First-principles data

With HSE06, we obtain for B on Al's site next to Y on Al's site in wurtzite AlN [P63mc] (charge +1, spin 1/2, about Cs symmetry, nucleus: Al with 4 N at 1.87 to 1.94 Å, 1.94 Å from the atom with the most spin) a quadrupole coupling eQVzz/h of ²⁷Al of 6.69 MHz, a field-gradient asymmetry η of 0.02, a net spin on the atom (in its Voronoi cell) of 0.000 electrons, a net s spin on the atom (in its PAW sphere) of -0.003 electrons, a net p spin on the atom (in its PAW sphere) of -0.005 electrons and a net d spin on the atom (in its PAW sphere) of 0.003 electrons.
Calculations on aluminum-site magnesium paired with aluminum-site silicon in theta-alumina (charge +1, spin 1/2, on the Al site with 4 O at a mean 1.77 Å and the Al site with 6 O at a mean 1.93 Å, about C1 symmetry, nucleus: Al with 4 O at 1.73 to 1.83 Å, 1.83 Å from the atom with the most spin) with r2SCAN on HSE06 geometries (remark: HSE06, which gave the structure, may spread the hole too far) yield a quadrupole coupling eQVzz/h of ²⁷Al of 9.14 MHz and a net spin on the atom (in its Voronoi cell) of -0.005 electrons.